First-principles data

formula, space group, theory, result
LaPtGa, P63/mmc, r2SCAN meta-GGA, mean Bader basin volume V_Bader of La 21.6 Å^3; mean Bader basin volume V_Bader of Pt 28.5 Å^3; mean Bader basin volume V_Bader of Ga 18.3 Å^3
rubidium potassium beryllium phosphide Rb2K2BeP2, R-3m, r2SCAN+rVV10, mean Bader basin volume V_Bader of Rb 32.1 Å^3; mean Bader basin volume V_Bader of K 24.9 Å^3; mean Bader basin volume V_Bader of Be 4.2 Å^3; mean Bader basin volume V_Bader of P 54.8 Å^3
C16H17NO3, P-1, r2SCAN+rVV10, mean Bader basin volume V_Bader of C 8.7 Å^3; mean Bader basin volume V_Bader of H 6.4 Å^3; mean Bader basin volume V_Bader of O 16.5 Å^3; mean Bader basin volume V_Bader of N 14.1 Å^3
CsV2AsO8, P-3, r2SCAN meta-GGA, mean Bader basin volume V_Bader of Cs 35.3 Å^3; mean Bader basin volume V_Bader of V 7.8 Å^3; mean Bader basin volume V_Bader of As 5.6 Å^3; mean Bader basin volume V_Bader of O 16.1 Å^3